DFT (PBEsol) gives CoCu11 in C2/m a magnetic moment of 0.11 μB per atom. PET-MAD-S 1.6 (machine-learned potential) predicts that ordered NiZr$_{0.625}$Ti$_{0.375}$ in I4/mmm (shear strain of +0.75% between the [100] and [001] directions) has a total energy per atom referenced to zero strain of 0.043 meV atom⁻¹ and a shearing stress of 0.092 GPa. MACE-MPA-0 (machine-learned potential) predicts that Ni$_2$Nb$_5$ in I4/mmm has a second-order elastic constant C$_{44}$ of 40.40 GPa, a Poisson's ratio (Voigt–Reuss–Hill average) of 0.366, a polycrystalline longitudinal sound velocity of 5.399 km s⁻¹, an aggregate shear-wave velocity V$_S$ of 2.479 km s⁻¹ and a Debye temperature from elastic constants of 329.1 K. DFT (PBEsol) gives Mg3Pd4Cd2 in P-3m1 a mean atomic volume of 16.4 A^3/atom. optB86b-vdW gives IrCr$_2$ in Fd-3m an average DOS within approximately ±0.2 eV of the Fermi level of 0.776 states/eV per atom. SCAN gives TiZr$_2$TaN$_2$ in Amm2 a theoretical band gap of 0.00 eV. HSE12 predicts that C$_6$F$_4$I$_2$ in P2$_1$/c (under 1.5 GPa) has a theoretical band gap of 4.42 eV. optB86b-vdW+SOC gives CaCu3O4 in Cmmm (-1.5% uniaxial strain along [010]) a magnetic moment of 0.04 μB per atom. PBEsol+DMFT predicts that CrV$_2$S$_4$Se$_2$ in P3m1 ((0001) biaxial strain, ε = +1.5%) has a largest screened d-shell local moment in the paramagnetic phase of 0.513 Bohr magnetons, a largest instantaneous d-electron local moment of 2.052 Bohr magnetons and a mass enhancement m*/m of 1.532. EAM (force field) predicts that CuAg$_3$Co$_3$ in Cm has a mean atomic volume of 14.0 A^3/atom. v2-sregTM gives Ni$_6$Pt$_4$Co$_3$Fe in Pm a magnetic moment of 0.98 μB per atom. DFT (r2SCAN) gives LaCuPb in P63mc (+1.5% biaxial strain in the (10-10) plane) an average DOS within approximately ±0.2 eV of the Fermi level of 0.213 states/eV per atom, a total energy per atom referenced to zero strain of 3.818 meV atom⁻¹ and an avg. in-plane stress (+ = tension) of 1.557 GPa. hybrid DFT (HSE06) gives SnZnCu$_2$S$_2$Se$_2$ in Fmm2 a theoretical smallest valence-to-conduction band gap at the same k-point of 0.908 eV. r2SCAN+rVV10+SOC gives Al$_5$Cu$_6$Nb in Cmmm a mean atomic volume of 13.3 A^3/atom. DFT (PBEsol) gives TiCaH$_6$ in R-3 a density of 1.927 g/cm³, a ⟨d$_{NN}$⟩ of 1.854 Å, an a of 4.224 Å, a cell parameter along the c axis of 15.72 Å and a d$_{avg}$ (H site to first-shell neighbours) of 1.808 Å. hybrid DFT (HSE06) predicts that Hf$_2$WTaC$_4$ in C2/m has a theoretical band gap of 0.00 eV.